DFT results

formula  space group  method  result
MnNiGaSn  F-43m  PW91  density of states within about 0.2 eV of the Fermi level 0.417 states/eV per atom; mean Fermi velocity 4.726 10⁵ m/s; spin polarisation near the Fermi level 16.03 %; largest spin moment on one atom 3.825 μB
NbInS2  P-6m2  GGA-PBEsol  lattice constant a 3.279 Å; lattice constant c 8.641 Å; density 5.611 g/cm³; mean distance to the nearest neighbour 2.529 Å